First-principles data

| Crystal | Space group | Functional | Remark | Formation energy [eV atom⁻¹] |
|---|---|---|---|---|
| TiSb2Rh9 | P-3m1 | PET-OMAD-S (machine-learned potential) | - | -0.39 |
| chalcopyrite MgSnP2 | - | PBEsol+D3(BJ) | doubtful: it includes the strain energy of another functional's geometry | -0.25 |
| TlAlPAs | R3m | MS-PBEl | - | -0.17 |
| Na2YScSe2S2 | P2/m | r2SCAN meta-GGA | - | -2.00 |
| AgHg2GaSe3S | Cm | DFT (PBEsol) | - | -0.32 |
| RbCs2TeF | P4/mmm | SevenNet-0 (machine-learned potential) | - | -1.63 |
| ScTiCu4SiAl | P4/mmm | rMS-RPBEl | - | -0.33 |
| Mg4ZnTe5 | I-4m2 | HSE06 hybrid DFT | doubtful: it includes the strain energy of another functional's geometry | -0.94 |
| Zr2VMo3N6 | P312 | r²SCAN+SOC | - | -0.93 |
| YRhS | F-43m | SCAN+rVV10 | - | -1.16 |
| AgSn4 | I4/mmm | DFT (PBEsol) | - | 0.00 |
| Li2In | I4/mmm | PET-MAD-S 1.6 (machine-learned potential) | - | -0.33 |
| CaRhP | P63/mmc | MS-B86bl | - | -0.89 |
| TlTeH | P-1 | r²SCAN+rVV10 | doubtful: it relaxed to a cell whose proportions differ from the given one's by over 8% | -0.05 |
| ScPdAuZn | F-43m | r2SCAN meta-GGA | - | -0.72 |
| Ti2GaN MAX phase | - | WC | doubtful: it includes the strain energy of another functional's geometry | -1.35 |